Crystal & Case & Method & Remark & ¹⁷O NMR quadrupolar coupling parameter C_Q [MHz] \\
\hline
a-In–Ga–Zn–O with cation ratio In:Ga:Zn = 1:3:6 & O atom (bonded to 2 Ga and 2 Zn; to 2 Ga and 1 Zn without the defect; 3.83 Å from the defect) at an O vacancy (charge +2; the missing O was bonded to 1 In and 3 Zn; nearest metals Zn at 2.2 Å, Zn at 2.2 Å, Zn at 2.3 Å, In at 2.4 Å and Zn at 3.0 Å) & LAK on r²SCAN geometries & such values missed their lab check; a learned potential made the glass; includes a lasting rearrangement of the glass & 4.82 \\
a-InGaO (In:Ga = 1:5) & O atom (bonded to 1 In and 2 Ga at 1.84 to 2.17 Å), defect-free, melt-quenched sample 3 & HSE06 on r²SCAN geometries & such values missed their lab check; a learned potential made the glass & 5.77 \\